Computed values

With PW91, we obtain for FeSi-type OsSi (P2₁3, no. 198) a bulk modulus B0 of 203 GPa.
Calculations on LuOI (P4/nmm, no. 129) (under biaxial strain of +2% in the (001) plane) with MACE-MPA-0+D3(BJ) (machine-learned potential) yield a ΔE vs. the undeformed cell of 7.195 meV/atom and an avg. in-plane stress (+ = tension) of 2.537 GPa.